DFT results

formula & system & functional & remark & reactive adsorption energy E$_{ads}$ vs. gas-phase adsorbate (more negative = stronger binding) [eV] \\
\hline
MoF$_{6}$/r-SnO$_{2}$(110) (clean) & coverage 0.78 per nm², reacted: split into MoF5 (on O and Sn) and F (on Sn), 1 Mo-F bond opened & r2SCAN+rVV10 & not checked against measurements; depends on the slab's thickness; other products may be lower & -2.45 \\
adsorbed SiH$_{4}$ on rutile GeO$_{2}$(110) after fluorination to 5.6 terminal plus 5.6 bridging F per nm² & coverage 0.93 per nm², reacted: split into SiH2F2 (with F2 from the surface, unbound) and H2 (unbound), 2 Si-H bonds opened and 1 H-H bond formed & rev-vdW-DF2//r2SCAN+rVV10 & not checked against measurements; electrons probably enter the slab's conduction band, so it's sensitive to the cell and method; depends on the slab's thickness; other products may be lower & -1.31 \\
TMA/Pt(111) (clean surface) & coverage 0.94 per nm², reacted: split into AlCH3 (on Pt) and 2 × CH3 (on Pt), 2 Al-C bonds opened & vdW-DF2 & the same calculation in r2SCAN+rVV10 missed its lab check; counts from the monomer, though the vapour can be largely dimers; other products may be lower & -2.68 \\
MeCHO adsorbed on α-cristobalite SiO2(101) with 2.4 OSiMe3 and 2.4 OH per nm² & coverage 0.61 per nm², reacted: C3H7O (with CH3 from the surface, on Si) & rev-vdW-DF2//r2SCAN+rVV10 & not checked against measurements; one of several forms of this termination; other products may be lower & -1.79 \\
aniline adsorbed on GaN(0001), with OH on three in four of the top Ga atoms and H2O on the rest & coverage 0.95 per nm², reacted: C6H8N (with H from the surface, unbound) & RPBE-D3//r2SCAN+rVV10 & not checked against measurements; the slab has an unscreened polarization field; the surface is metastable, as it has a lower form; other products may be lower & -0.86 \\
SiMe3F adsorbed on bare Ru(0001) & coverage 0.99 per nm², reacted: split into SiC2H6F (on Ru) and CH3 (on Ru), 1 Si-C bond opened & vdW-DF2 & the same calculation in r2SCAN+rVV10 missed its lab check; other products may be lower & 0.25 \\
HCl adsorbed on bare Ge(100), with buckled dimers (p(2×2)) & coverage 0.78 per nm², reacted: split into Cl (on Ge) and H (on Ge), 1 Cl-H bond opened & RPBE-D3//r2SCAN+rVV10 & the same calculation in r2SCAN+rVV10 missed its lab check; other products may be lower & -1.52 \\
WCl$_{6}$ adsorbed on OH-terminated amorphous HfO$_{2}$ (6.7 OH nm⁻²) & coverage 0.84 per nm², reacted: split into WCl5 (on Hf and O) and Cl (on Hf), 1 W-Cl bond opened & r2SCAN+rVV10 & not checked against measurements; one small patch, and a learned potential made the glass; other products may be lower & -2.84 \\
NF$_{3}$ on a clean silicon (100) surface, p(2×2) reconstruction with asymmetric (buckled) dimers & coverage 0.85 per nm², reacted: split into N (on Si) and 3 × F (on Si), 3 F-N bonds opened & rev-vdW-DF2//r2SCAN+rVV10 & the same calculation in r2SCAN+rVV10 missed its lab check; other products may be lower & -12.57 \\
HCl adsorbed on bare TiN(100) & coverage 0.86 per nm², reacted: split into Cl (on Ti) and H (on Ti), 1 Cl-H bond opened & rev-vdW-DF2 & the same calculation in r2SCAN+rVV10 missed its lab check & -1.34 \\
WCl$_{6}$ adsorbate on a hydroxylated monoclinic ZrO$_{2}$($\bar{1}$11) surface with a bridging OH coverage of 4.5 per nm² & coverage 0.75 per nm², reacted: split into WCl5 (on O and Zr) and Cl (on Zr), 1 W-Cl bond opened & HSE06-D3//r2SCAN+rVV10 & not checked against measurements; other products may be lower & -4.11 \\
WCl$_{6}$(ads) on clean Co(0001) & coverage 1.19 per nm², reacted: split into WCl4 (on Co) and 2 × Cl (on Co), 2 W-Cl bonds opened & vdW-DF2 & the same calculation in r2SCAN+rVV10 missed its lab check; other products may be lower & -3.46 \\